Q: What does PBE give for YNbO4 (P-4m2) (at a pressure of 8 GPa) (remark: doubtful)?
A: The conduction-band effective mass is 0.63 m_0.